crystal  system  functional  remark  result
Sb-for-Ta substitution in amorphous Ta75Si25  averaged over sites  r2SCAN  not checked against measurements; a learned potential made the glass; some hops end in hardly any well; only 2 sites gave a value; sites were chosen for an easy hop of the host's atom  barrier to jump into a neighbouring Ta vacancy 0.59 eV; ΔE_a vs Ta self-diffusion, vacancy hop (barrier difference − binding) -0.18 eV
Pd-for-Ta substitution in amorphous TaB2  averaged over sites  RPBE on r2SCAN geometries  not checked against measurements; a learned potential made the glass; sites were chosen for an easy hop of the host's atom  barrier to jump into a neighbouring Ta vacancy 0.49 eV
Ge-for-Ta substitution in amorphous Ru37Ta37N26  averaged over sites  r2SCAN  not checked against measurements; a learned potential made the glass; only 1 site gave a value; sites were chosen for an easy hop of the host's atom  barrier to jump into a neighbouring Ta vacancy 0.66 eV